According to QSGW, bromine (Br) [Cmce] has a calculated smallest direct gap of 4.343 eV.
At the DFT (PBEsol) level, ZnCuMo$_{2}$O$_{8}$ [P-1] (external pressure of 16 GPa) shows a largest spin moment on one atom of 0.355 μB.
According to TM, TaPt$_{2}$Se$_{3}$Te$_{3}$ [Cm] (external pressure of 8 GPa) has a density of states within about 0.2 eV of the Fermi level of 0.484 states/eV per atom.
According to TASK, ordered Cd$_{0.25}$Hg$_{0.75}$S [P-43m] has an electron effective mass of 0.10 m_e.
According to DFT (r2SCAN), AlRuO$_{3}$ [Pm-3m] (remark: doubtful: two programs disagree under PBEsol) has an extinction coefficient at 193 nm of 1.771.
According to DFT (PBEsol), PuSn [Fm-3m] (remark: not the ground state) has a density of states within about 0.2 eV of the Fermi level of 4.938 states/eV per atom, a mean Fermi velocity of 1.088 10⁵ m/s, a spin polarisation near the Fermi level of 72.00 %, an elastic constant C11 of 161.6 GPa, an elastic constant C12 of 5.80 GPa and an elastic constant C44 of -9.68 GPa.
At the DFT (LDA) level, ordered Fe$_{5}$Al$_{0.5}$Ga$_{2.5}$ [Immm] shows a density of states within about 0.4 eV of the Fermi level of 0.968 states/eV per atom, a spin polarisation near the Fermi level of -56.93 % and a largest spin moment on one atom of 1.975 μB.
According to EAM (force field), AuPt5 [C2/m] (at 16 GPa) has a volume of 14.6 Å³/atom.
At the DFT (r2SCAN) level, β-UCdO$_{4}$ (under uniaxial strain of +2.4% in the [001] direction, other dimensions fixed) (remark: without LO-TO splitting) shows a highest zone-center phonon of 708 cm-1.
At the r2SCAN+D4 level, C$_{4}$H$_{4}$N$_{8}$ [P2$_{1}$/c] shows a calculated band gap of 2.53 eV.
At the DFT (PBEsol) level, MoPt [Pmma] shows a bulk modulus of 307 GPa.
According to EAM (force field), Cu$_{2}$Al$_{3}$ [P-3m1] has a volume of 16.0 Å³/atom.